Simulation summary

DFT (r2SCAN) run on 4H-SiC [P63mc], Si vacancy complexed with P at the Si position (VSi–PSi), 4H polytype, charge -3, Cs symmetry, atom: the defect's P, with 4 C as neighbours (remark: the defect has a further local mode, which wasn't calculated) finished: Einstein frequency along the stiffest axis (all other atoms fixed) = 592 cm^-1, middle principal Einstein frequency of the atom with the rest of the lattice held fixed = 498 cm^-1, Einstein-oscillator wavenumber ν̃_E for one atom vibrating along its axis of smallest force constant in an otherwise rigid lattice = 467 cm^-1
PBEsol at r²SCAN's lattice run on BN [F-43m], Mg at the B position complexed with C at the B position (MgB–CB), charge 0, Cs symmetry, atom: the defect's C, with 4 N as neighbours finished: Einstein frequency along the stiffest axis (all other atoms fixed) = 1015 cm^-1
DFT (r2SCAN) run on aluminum nitride AlN, Li at the Al position complexed with C at the N position (LiAl–CN), charge -2, C3v symmetry, atom: the defect's Li, with 3 N and 1 C as neighbours finished: Einstein frequency along the stiffest axis (all other atoms fixed) = 493 cm^-1, middle principal Einstein frequency of the atom with the rest of the lattice held fixed = 486 cm^-1, Einstein-oscillator wavenumber ν̃_E for one atom vibrating along its axis of smallest force constant in an otherwise rigid lattice = 404 cm^-1
DFT (r2SCAN) run on cubic Y2O3 [Ia-3], N at the O position complexed with N at the O position (NO–NO), charge +2, C2 symmetry, atom: one of the defect's two N, with 1 N and 3 Y as neighbours finished: Einstein frequency along the stiffest axis (all other atoms fixed) = 1029 cm^-1, middle principal Einstein frequency of the atom with the rest of the lattice held fixed = 393 cm^-1, Einstein-oscillator wavenumber ν̃_E for one atom vibrating along its axis of smallest force constant in an otherwise rigid lattice = 239 cm^-1